Calculated properties

formula	system	functional	remark	result
bare Ru(10-10)	reaction aniline → C6H6N* + H* (by C-H scission), 0.92 nm² cell	r2SCAN+rVV10	not checked against measurements; r2SCAN+rVV10's magnetism here may be an artefact	reaction energy (from the separated reactants to the adsorbed products) -3.59 eV
amorphous 1:3:6 indium-gallium-zinc oxide	Zn atom (bonded to 4 O; 3.57 Å from the defect) at an O vacancy holding two H (charge 0; as two H on metals; the missing O was bonded to 1 Ga and 3 Zn; nearest metals Ga at 1.9 Å, Zn at 2.0 Å, Zn at 2.0 Å, Zn at 2.3 Å and Ga at 3.4 Å)	r2SCAN	such values missed their lab check; a learned potential made the glass	quadrupole coupling C_Q of ⁶⁷Zn -16.7 MHz; field-gradient asymmetry η 0.84